Ca$_4$RhSb [C2/c] by r²SCAN → formation energy -0.67 eV/atom
MnC4N6 [Pnnm] by r²SCAN → c-axis hole mass m$_h$,c 38 m0
AuIn$_2$Ga$_2$ [P4/mbm] by r²SCAN → D(E$_F$) 0.38 per eV per atom
CsThBr$_5$ [C2/c] by r2SCAN+rVV10 → theoretical minimum direct band gap 4.05 eV, theoretical fundamental gap including spin–orbit effects 3.88 eV
SrAl$_4$S$_7$ [Pmn2$_1$] by HSE → theoretical band gap E$_g$ 4.41 eV
ZrPd$_7$Ge$_2$ [I4/mmm] by r²SCAN → theoretical band gap E$_g$ 0.00 eV
ordered Hf$_{0.5}$Ti$_{0.5}$Ru [P4/mmm] by r²SCAN → V$_{zz}$(Hf) 0.63 ×10²¹ V/m², η$_Q$(Hf) 0.00, abs(C$_Q$) for Hf 51.0 MHz, highest-frequency Hf NQR line 10.9 MHz, V$_{zz}$(Ti) -0.44 ×10²¹ V/m², η$_Q$(Ti) 0.00
Ba$_2$RhPdGe [P4/nmm] by r²SCAN → shear modulus G 16.3 GPa, modulus of elasticity 43.1 GPa, Poisson's ratio (μ) 0.32, mass per unit volume 6.30 g/cm^3, bulk modulus 38.9 GPa, elastic anisotropy index Aᵁ 2.4